* reaction Ni(iPr-dad)* → Ni* + iPr-dad* on Al-terminated Ni2Al3(10-11), iPr-dad: 1,4-diisopropyl-1,4-diazabutadiene: harmonic transition-state theory on r²SCAN+rVV10//rev-vdW-DF2 (remark: the same calculation in rev-vdW-DF2 missed its lab check on barriers; the surface itself rearranges; the barrier may be far too high, as the top wasn't joined to the reactant; no saddle, as the path falls straight to the products) common logarithm of the rate constant of the back reaction in s⁻¹ per site, at 300 °C and unit coverages 8.6
* decomposition of SiH2Cl2* to SiHCl2* + H* on Co/Si-terminated CoSi(100) preloaded with 1.9 (EtCp)/nm², surface cell area 1.56 nm²: harmonic transition-state theory on rev-vdW-DF2 (remark: this method missed its lab check on clean surfaces' barriers) common logarithm of the rate constant of the back reaction in s⁻¹ per site, at 300 °C and unit coverages 12.4, log10 of the reactive uptake coefficient at 300 °C, excluding site blocking by the layer 0.0
* elementary step SiI3OC(CH3)(CHC(CH3)(O))* → SiI3* + acac* on Ni/Si-terminated NiSi(010), axis setting b < a < c, acac: acetylacetonate: harmonic transition-state theory on RPBE//rev-vdW-DF2 (remark: an adsorbate has partly split; it probably has a faster way to split; may include a sideways shift of the top layer, which this method favours; only an estimate, as no saddle converged) common logarithm of the rate constant of the back reaction in s⁻¹ per site, at 300 °C and unit coverages 0.2
* *Mo(PF3)2 → *Mo(PF3) + *PF3 on the Si-terminated (110) facet of Mo5Si3: harmonic transition-state theory on r²SCAN+rVV10//rev-vdW-DF2 (remark: the same calculation in rev-vdW-DF2 missed its lab check on barriers; a ligand is bound by another atom than usual; an earlier saddle may be higher) common logarithm of the rate constant of the back reaction in s⁻¹ per site, at 300 °C and unit coverages -1.3
* Rh(cyclo-CCHCHCHCH)* → Rh* + cyclo-CCHCHCHCH* on Rh(100): harmonic transition-state theory on rev-vdW-DF2 (remark: this method missed its lab check on barriers; the saddle has no imaginary mode on a rigid slab) common logarithm of the rate constant of the back reaction in s⁻¹ per site, at 300 °C and unit coverages 12.1
* the reaction CH3CH2I* → CH2CH2I* + H* on Mo(110) precovered with 2.9 (CH3)3CN per nm², 1.75 nm² cell: harmonic transition-state theory on RPBE//rev-vdW-DF2 (remark: an adsorbed state may be short-lived; the barrier may be too high, as the path starts above the reactants' lowest state; the path may rise further; only an estimate, as no saddle converged; further bonds break past the saddle) common logarithm of the rate constant of the back reaction in s⁻¹ per site, at 300 °C and unit coverages 1.6
* Si3H8* dissociation into SiH3SiH2SiH2* and H* on Si-terminated NbSi2(10-12) with 5.2 preadsorbed I atoms per nm², surface cell area 1.53 nm²: harmonic transition-state theory on RPBE//rev-vdW-DF2 (remark: the layer rearranges into a higher form than its reference, and a lower one may exist; the surface itself rearranges; no saddle, as the path falls straight to the products) common logarithm of the rate constant of the back reaction in s⁻¹ per site, at 300 °C and unit coverages 6.6
* reaction Ir(cyclo[CH2CHCHCHCHCH])(MeCp)* → Ir(MeCp)* + cyclo[CH2CHCHCHCHCH]* on Ir(100): harmonic transition-state theory on optB88-vdW//rev-vdW-DF2 (remark: the same calculation in rev-vdW-DF2 missed its lab check on barriers; the barrier may be too low, as DFT didn't follow the whole path) common logarithm of the rate constant of the back reaction in s⁻¹ per site, at 300 °C and unit coverages -0.5
* Si3H8* dissociation into SiH3SiH2SiH2* and H* on Si-terminated Mo3Si(110) with 7.4 preadsorbed Br atoms per nm², surface cell area 1.35 nm²: harmonic transition-state theory on RPBE//rev-vdW-DF2 (remark: the layer rearranges into a higher form than its reference, and a lower one may exist; only an estimate, as no saddle converged) common logarithm of the rate constant of the back reaction in s⁻¹ per site, at 300 °C and unit coverages 4.2, log10 of the reactive uptake coefficient at 300 °C, excluding site blocking by the layer -25.9
* conversion of Ta(CH3O)4(NH2)* to Ta(CH3OH)(CH3O)3(NH)* on N-terminated ε-TaN(10-11): harmonic transition-state theory on RPBE//rev-vdW-DF2 log10 of the reverse rate constant in s⁻¹ at 300 °C 7.5
* the reaction SiH3CH3* → SiH2CH3* + H* on Si-terminated IrSi(011) (axes b < a < c) precovered with 8.9 CH3 per nm², 1.57 nm² cell: harmonic transition-state theory on r²SCAN+rVV10//rev-vdW-DF2 (remark: the same calculation in rev-vdW-DF2 missed its lab check on clean surfaces' barriers; the layer has a lower arrangement that the search missed; counts from the reactant's rearranged layer; the top may be too high, as its layer is in a higher form than the reactant's) common logarithm of the rate constant of the back reaction in s⁻¹ per site, at 300 °C and unit coverages -14.4, log10 of the reactive uptake coefficient at 300 °C, excluding site blocking by the layer -19.0
* the reaction CNH* → NH* + C* on Si/Ti-terminated Ti5Si3(0001): harmonic transition-state theory on RPBE//rev-vdW-DF2 (remark: the program warned about an electronic state; an adsorbed atom has sunk below the surface; no saddle was found on the path) common logarithm of the rate constant of the back reaction in s⁻¹ per site, at 300 °C and unit coverages -16.8
* WOF* → WF* + O* on F-precovered, Si-terminated tetragonal WSi2(112) (9.6 F/nm²), surface cell area 1.24 nm²: harmonic transition-state theory on rev-vdW-DF2 (remark: this method missed its lab check on clean surfaces' barriers; the surface itself rearranges; the barrier may be too high, as the path starts above the reactants' lowest state; may include a further rebuilding of the surface) common logarithm of the rate constant of the back reaction in s⁻¹ per site, at 300 °C and unit coverages 0.1
* the reaction Ru(PhEt)(chd)* + O* → Ru(PhEt)* + cyclo[CH(O)CH2CH2CHCHCH]* on Ru(10-15), PhEt: ethylbenzene, chd: 1,3-cyclohexadiene: harmonic transition-state theory on r²SCAN+rVV10//rev-vdW-DF2 (remark: the same calculation in rev-vdW-DF2 missed its lab check on barriers; an adsorbate's ring lies on the surface, and has nearly left its metal; the saddle is only one stage's, and another may be higher; the barrier may be too low, as DFT didn't follow the whole path; the barrier may be far too high, as the path may not begin at the reactant's lowest pose; the path may not begin at the reactant's pose; DFT didn't follow the whole path; the saddle is mainly another motion than the bond's breaking) common logarithm of the rate constant of the back reaction in s⁻¹ per site, at 300 °C and unit coverages -8.3
* the reaction CH* → C* + H* on Al/Cu-terminated θ-CuAl2(101): harmonic transition-state theory on r²SCAN+rVV10//rev-vdW-DF2 (remark: the same calculation in rev-vdW-DF2 missed its lab check on barriers; the surface itself rearranges) common logarithm of the rate constant of the back reaction in s⁻¹ per site, at 300 °C and unit coverages 3.2
* SiH3Cl* dissociation into SiH3* and Cl* on Si-terminated CoSi2(111) with 5.4 preadsorbed Co atoms per nm², surface cell area 1.12 nm²: harmonic transition-state theory on optB88-vdW//rev-vdW-DF2 (remark: the same calculation in rev-vdW-DF2 missed its lab check on clean surfaces' barriers; the barrier may be too low, as DFT didn't follow the whole path) common logarithm of the rate constant of the back reaction in s⁻¹ per site, at 300 °C and unit coverages 4.8, base-10 logarithm of the reactive sticking coefficient at 300 °C 0.0
* the reaction SiH2Cl2* → SiHCl2* + H* on Ru/Si-terminated CsCl-type RuSi(110) precovered with 3.1 PF3 per nm², 0.97 nm² cell: harmonic transition-state theory on optB88-vdW//rev-vdW-DF2 (remark: the same calculation in rev-vdW-DF2 missed its lab check on clean surfaces' barriers) common logarithm of the rate constant of the back reaction in s⁻¹ per site, at 300 °C and unit coverages 8.3, log10 of the reactive uptake coefficient at 300 °C, excluding site blocking by the layer 0.0
* fragmentation of surface-bound SiH3CH3 into CH3 and SiH3 adsorbates on Si-terminated TaSi2(10-12) after preadsorption of 6.5 × 10¹⁴ I atoms/cm², surface cell area 1.53 nm²: harmonic transition-state theory on rev-vdW-DF2 (remark: this method missed its lab check on clean surfaces' barriers; the surface itself rearranges; the layer rearranges into a higher form than its reference, and a lower one may exist; an adsorbed state may be short-lived; the barrier may be far too high, as the path may not begin at the reactant's lowest pose; the search may have missed a lower arrangement of the layer; only an estimate, as no saddle converged) common logarithm of the rate constant of the back reaction in s⁻¹ per site, at 300 °C and unit coverages 8.6
* the reaction Rh(CO)2* → Rh(CO)* + CO* on Al/Rh-terminated RhAl(110) precovered with 11.9 Al per nm², 1.01 nm² cell: harmonic transition-state theory on RPBE//rev-vdW-DF2 (remark: the surface itself rearranges; the barrier may be too high, as the path starts above the reactants' lowest state) common logarithm of the rate constant of the back reaction in s⁻¹ per site, at 300 °C and unit coverages 5.7
* reaction Zr(CH3O)(MeCp)2(CH3)* → Zr(CH3O)(MeCp)(CH3)* + (MeCp)* on Al-terminated D023-ZrAl3(110): harmonic transition-state theory on RPBE//rev-vdW-DF2 (remark: the saddle is mainly another motion than the bond's breaking) common logarithm of the rate constant of the back reaction in s⁻¹ per site, at 300 °C and unit coverages -2.9, base-10 logarithm of the reactive sticking coefficient at 300 °C -19.2
* NiCl2* + Si* → NiCl* + SiCl* on Si-terminated NiSi2(111) with a Si precoverage of 15.6 per nm², surface cell area 1.15 nm²: harmonic transition-state theory on optB88-vdW//rev-vdW-DF2 (remark: the same calculation in rev-vdW-DF2 missed its lab check on clean surfaces' barriers; an adsorbed state may be short-lived; the surface itself rearranges; a lower path, on which other bonds change too, may exist; the path may rise further; only an estimate, as no saddle converged) common logarithm of the rate constant of the back reaction in s⁻¹ per site, at 300 °C and unit coverages 2.1
* reaction [CH3][N]1[SiH]2[N]([CH3])[C]12[CH3]* → [CH3][N]1[Si]2[N]([CH3])[C]12[CH3]* + H* on Co(0001): harmonic transition-state theory on RPBE//rev-vdW-DF2 (remark: it probably has a faster way to split) common logarithm of the rate constant of the back reaction in s⁻¹ per site, at 300 °C and unit coverages 10.7, base-10 logarithm of the reactive sticking coefficient at 300 °C 0.0
* SiI3CH3_ad → CH3_ad + SiI3_ad on ZrSi2(021) (Si-term., c < a < b): harmonic transition-state theory on RPBE//rev-vdW-DF2 (remark: the path may rise further; only an estimate, as no saddle converged; further bonds break past the saddle) common logarithm of the rate constant of the back reaction in s⁻¹ per site, at 300 °C and unit coverages 3.1, base-10 logarithm of the reactive sticking coefficient at 300 °C -11.4
* the reaction Al(CH3CH(CH2)CH3)2(Cp)* → Al(CH3CH(CH2)CH3)2* + (Cp)* on Al/Cu-terminated η2-CuAl(001) (axes b < c < a): harmonic transition-state theory on optB88-vdW//rev-vdW-DF2 (remark: the same calculation in rev-vdW-DF2 missed its lab check on barriers) common logarithm of the rate constant of the back reaction in s⁻¹ per site, at 300 °C and unit coverages 7.5, base-10 logarithm of the reactive sticking coefficient at 300 °C 0.0
* reaction Ni(Cp)* → Ni(cyclo[CCHCHCHCH])* + H* on Ni-terminated δ-Ni2Si(100) (axes b < a < c): harmonic transition-state theory on RPBE//rev-vdW-DF2 (remark: an adsorbate's ring lies on the surface, and has nearly left its metal) common logarithm of the rate constant of the back reaction in s⁻¹ per site, at 300 °C and unit coverages 10.5
* the reaction SiF2I2* → SiF2I* + I* on Si-terminated hexagonal MoSi2(10-11): harmonic transition-state theory on RPBE//rev-vdW-DF2 (remark: the surface itself rearranges) common logarithm of the rate constant of the back reaction in s⁻¹ per site, at 300 °C and unit coverages 0.1
* Co(CO)2* → Co(CO)* + CO* step on a mixed Al/Co-terminated CoAl(110) slab carrying 5.5 co-adsorbed AlCl per nm², surface cell area 0.91 nm²: harmonic transition-state theory on r²SCAN+rVV10//rev-vdW-DF2 (remark: the same calculation in rev-vdW-DF2 missed its lab check on clean surfaces' barriers; no saddle, as the path falls straight to the products; the slab's lower magnetic state isn't used) common logarithm of the rate constant of the back reaction in s⁻¹ per site, at 300 °C and unit coverages 9.8
* surface reaction cyclo[C(CH2CH3)CH2CH2CH2CH2](ads) → cyclo[C(CH2CH3)CH2CH2CH2CH](ads) + H(ads) on RuAl(110) with mixed Al/Ru termination: harmonic transition-state theory on optB88-vdW//rev-vdW-DF2 (remark: the same calculation in rev-vdW-DF2 missed its lab check on barriers) common logarithm of the rate constant of the back reaction in s⁻¹ per site, at 300 °C and unit coverages 6.4
* Si3H8* + Br* → SiH3SiH2SiH2* + HBr* on ScSi(010) (axes c < a < b) with mixed Sc/Si termination: harmonic transition-state theory on RPBE//rev-vdW-DF2 (remark: an adsorbate has partly split; no saddle, and the path may rise further) common logarithm of the rate constant of the back reaction in s⁻¹ per site, at 300 °C and unit coverages 7.9
* SiF(CH3)3* dissociation to Si(CH3)3* + F* at the (111) surface of platinum: harmonic transition-state theory on RPBE//rev-vdW-DF2 common logarithm of the rate constant of the back reaction in s⁻¹ per site, at 300 °C and unit coverages 9.0, base-10 logarithm of the reactive sticking coefficient at 300 °C -22.3
* the reaction AlH(CH3)2Cl* → Al(CH3)2Cl* + H* on Al-terminated NiAl(100): harmonic transition-state theory on optB88-vdW//rev-vdW-DF2 (remark: the same calculation in rev-vdW-DF2 missed its lab check on barriers) common logarithm of the rate constant of the back reaction in s⁻¹ per site, at 300 °C and unit coverages 5.3
* the reaction CH3CH(C)NCHCNC(CH2)CH2* + O* → CH3CH(C)NCHCNC(CH)CH2* + OH* on Ni(111): harmonic transition-state theory on RPBE//rev-vdW-DF2 common logarithm of the rate constant of the back reaction in s⁻¹ per site, at 300 °C and unit coverages 4.7